Crystal, Symmetry, Case, Functional, Remark, Result
Ni2PtMn, "Pmm2, No. 25", -2% (001) biaxial strain, PBEsol, -, longest Mn bond length in the first coordination shell 2.657 Å; ε_⊥ (normal to the (001) plane) 1.785 %
MnHgSSe, "Cm, No. 8", +4.5% (001) biaxial strain, PBEsol, -, longest Mn bond length in the first coordination shell 2.559 Å; ε_⊥ (normal to the (001) plane) -4.122 %
Cu2Mn, "Pnma, No. 62", uniaxially strained by +3% along [100], PBE, -, longest Mn bond length in the first coordination shell 2.702 Å; strain averaged over the two transverse directions -1.033 %
Ruddlesden–Popper Mn2Ca3O7, "Cmc2_1, No. 36", uniaxially strained by +1.5% along [001], r2SCAN, -, longest Mn bond length in the first coordination shell 1.918 Å; strain averaged over the two transverse directions -0.417 %
NiCoFeMn, "P2/m, No. 10", -0.75% (001) biaxial strain, PBE, -, longest Mn bond length in the first coordination shell 2.503 Å; ε_⊥ (normal to the (001) plane) 0.096 %
Ni7Co2Mn3, "P2/m, No. 10", +1.6% (001) biaxial strain, PBEsol, -, longest Mn bond length in the first coordination shell 2.529 Å; ε_⊥ (normal to the (001) plane) -0.882 %
MnNaF4, "P2_1/c, No. 14", +1% (001) biaxial strain, PBE, -, longest Mn bond length in the first coordination shell 1.893 Å; ε_⊥ (normal to the (001) plane) -0.775 %
MnZnS2, Cm, +1.5% biaxial strain in the (010) plane, PBEsol, -, longest Mn bond length in the first coordination shell 2.390 Å; ε_⊥ (normal to the (010) plane) -1.319 %
GaMn5CrGe, "Amm2, No. 38", -, PBEsol, doubtful, longest Mn bond length in the first coordination shell 2.697 Å
Na3MnCPO7, P21/m, -1.6% uniaxial strain along [010], PBEsol, -, longest Mn bond length in the first coordination shell 2.403 Å; strain averaged over the two transverse directions 0.386 %
MnLaSi2, "Cmcm, No. 63", +1% (010) biaxial strain, PBEsol, -, longest Mn bond length in the first coordination shell 2.392 Å; ε_⊥ (normal to the (010) plane) -0.785 %
CuNi2Mn, "Cmmm, No. 65", -, LDA, -, longest Mn bond length in the first coordination shell 2.489 Å
NiPdCoMn, "Pmmm, No. 47", -, PBE, -, longest Mn bond length in the first coordination shell 2.628 Å
CoMnF4, "Cmm2, No. 35", uniaxially strained by -0.8% along [010], PBE, -, longest Mn bond length in the first coordination shell 2.165 Å; strain averaged over the two transverse directions 0.158 %